Calculated properties

[rSCAN] orthorhombic Ta₂NbGe₆ in C222 (remark: doubtful: it includes the strain energy of another functional's geometry): formation energy per atom = -0.3 eV/atom
[PBE] rhombohedral CaPbSe₂ in R3̄m: formation energy per atom = -1.3 eV/atom
[LDA] trigonal Ge₂Ga₂Te₅ in P3̄m1 (remark: doubtful: it includes the strain energy of another functional's geometry): formation energy per atom = -0.1 eV/atom
[TPSS] FePt3Si4 in R3 (remark: doubtful: it includes the strain energy of another functional's geometry): formation energy per atom = -0.4 eV/atom